gaseous BiMe
functional: PBE0-D3(BJ)
electric dipole moment: 0.28 D
E(HOMO): -5.74 eV
calculated ΔE_HOMO-LUMO: 3.37 eV
zero point energy: 91.7 kJ mol⁻¹
S°(298 K): 272 J/(mol K)
harmonic IR peak position of the most intense band: 474 cm⁻¹

two-atom system of uncharged Ag and Hf in free space, positive sign corresponds to δ+ on Hf, lowest electronic state obtained
functional: scalar-relativistic r2SCAN
dipole moment at R = 1.5 Å: 2.58 D
dipole moment at R = 1.6 Å: 2.72 D
dipole moment at R = 1.8 Å: 2.38 D
dipole moment at R = 2 Å: 1.88 D
dipole moment at R = 2.2 Å: 1.60 D
dipole moment at R = 2.4 Å: 1.41 D

gaseous GeCl4(PMe3)
functional: PBE0-D3(BJ)
electric dipole moment: 8.12 D
E(HOMO): -7.71 eV
calculated ΔE_HOMO-LUMO: 5.46 eV
zero point energy: 315.7 kJ mol⁻¹
S°(298 K): 505 J/(mol K)
harmonic IR peak position of the most intense band: 382 cm⁻¹

gaseous Si(OEt)3, name: triethoxosilicon
functional: ωB97M-V without VV10//ωB97X-D3(BJ)
μ: 0.24 D

two-atom system of uncharged Sc and In in free space, positive sign corresponds to δ+ on In, lowest electronic state obtained
functional: scalar-relativistic r2SCAN
dipole moment at R = 0.3 Å: 2.74 D
dipole moment at R = 0.35 Å: 1.75 D
dipole moment at R = 0.4 Å: -2.66 D
dipole moment at R = 0.45 Å: -3.07 D
dipole moment at R = 0.5 Å: -3.16 D
dipole moment at R = 0.6 Å: -3.99 D

gaseous SbBr3, name: antimony tribromide
functional: ωB97M-V without VV10//ωB97X-D3(BJ)
μ: 2.11 D

gaseous Rh(SiH3)(CO)2, name: dicarbonyl(silyl)rhodium
functional: ωB97M-V without VV10//ωB97X-D3(BJ)
μ: 2.31 D

gaseous Ru(CH2CHCHCH2)(CO)2
functional: ωB97X-D3(BJ)
dipole moment μ: 2.43 D

gaseous [Cd(OH)2]2
functional: PBE0-D3(BJ)
remark: a structure keeps a stray imaginary mode
electric dipole moment: 0.21 D
E(HOMO): -7.69 eV
calculated ΔE_HOMO-LUMO: 5.83 eV
zero point energy: 136.4 kJ mol⁻¹
S°(298 K): 453 J/(mol K)
harmonic IR peak position of the most intense band: 567 cm⁻¹

gaseous [ZnCl(OMe)]2
functional: PBE0-D3(BJ)
electric dipole moment: 0.02 D
E(HOMO): -8.29 eV
calculated ΔE_HOMO-LUMO: 6.87 eV
zero point energy: 228.8 kJ mol⁻¹
S°(298 K): 488 J/(mol K)
harmonic IR peak position of the most intense band: 1113 cm⁻¹

gaseous SiMe3(OtBu), name: (tert-butoxy)trimethylsilane
functional: ωB97M-V without VV10//ωB97X-D3(BJ)
μ: 0.99 D

two-atom system of uncharged Rb and Pb in free space, positive sign corresponds to δ+ on Pb, lowest electronic state obtained
functional: scalar-relativistic r2SCAN
dipole moment at R = 2.4 Å: -5.07 D
dipole moment at R = 2.6 Å: -6.59 D
dipole moment at R = 2.8 Å: -7.65 D

gaseous TeF2, name: tellurium difluoride
functional: ωB97M-V without VV10//ωB97X-D3(BJ)
μ: 2.77 D

gaseous Zn(SiHCl2)(C2H5)
functional: ωB97X-D3(BJ)
dipole moment μ: 2.64 D

gaseous RuH(chd)Cl(CO)2, chd: 1,3-cyclohexadiene
functional: ωB97X-D3(BJ)
dipole moment μ: 5.37 D

gaseous Zn(NHMe)2
functional: PBE0-D3(BJ)
electric dipole moment: 0.67 D
E(HOMO): -6.06 eV
calculated ΔE_HOMO-LUMO: 5.59 eV
zero point energy: 280.6 kJ mol⁻¹
S°(298 K): 377 J/(mol K)
harmonic IR peak position of the most intense band: 2983 cm⁻¹

gaseous C7F8, name: octafluorotoluene
functional: ωB97M-V without VV10//ωB97X-D3(BJ)
μ: 0.98 D
isotropic static electronic polarizability: 13.0 Å³

gaseous SeCl, name: selenium monochloride
functional: ωB97M-V without VV10//ωB97X-D3(BJ)
μ: 0.78 D

gaseous Mn(CO)5, name: pentacarbonylmanganese
functional: ωB97M-V without VV10//ωB97X-D3(BJ)
μ: 0.62 D

gaseous BiCl2(SMe)
functional: PBE0-D3(BJ)
electric dipole moment: 2.20 D
E(HOMO): -7.30 eV
calculated ΔE_HOMO-LUMO: 5.13 eV
zero point energy: 107.9 kJ mol⁻¹
S°(298 K): 399 J/(mol K)
harmonic IR peak position of the most intense band: 317 cm⁻¹

two-atom system of uncharged S and Cd in free space, positive sign corresponds to δ+ on Cd, lowest electronic state obtained
functional: scalar-relativistic r2SCAN
dipole moment at R = 0.25 Å: -1.23 D
dipole moment at R = 0.3 Å: -0.17 D
dipole moment at R = 0.35 Å: -1.79 D
dipole moment at R = 0.4 Å: -2.26 D
dipole moment at R = 0.45 Å: -2.47 D
dipole moment at R = 0.5 Å: -0.96 D

gaseous RuClBr2, name: dibromochlororuthenium
functional: ωB97M-V without VV10//ωB97X-D3(BJ)
μ: 0.38 D

gaseous Ag(iPrCp)
functional: PBE0-D3(BJ)
electric dipole moment: 3.46 D
E(HOMO): -5.59 eV
calculated ΔE_HOMO-LUMO: 3.11 eV
zero point energy: 437.2 kJ mol⁻¹
S°(298 K): 419 J/(mol K)
harmonic IR peak position of the most intense band: 3041 cm⁻¹

gaseous Li(MeCp)
functional: PBE0-D3(BJ)
electric dipole moment: 3.75 D
E(HOMO): -5.74 eV
calculated ΔE_HOMO-LUMO: 4.98 eV
zero point energy: 294.9 kJ mol⁻¹
S°(298 K): 321 J/(mol K)
harmonic IR peak position of the most intense band: 778 cm⁻¹